According to DFT (PBE), orthorhombic Re3B in #63 (-2.25% (001) biaxial strain, out-of-plane dimension fixed) has a density of electronic states g(E) within roughly 0.2 eV on either side of the Fermi level of 0.548 states/eV per atom.